DFT results

At the r2SCAN with HSE06 band edges level, a NbH2/Si (111) Schottky junction (remark: this method failed its lab check) shows a Schottky barrier Φn of 0.31 eV and a Schottky barrier Φp of 0.81 eV.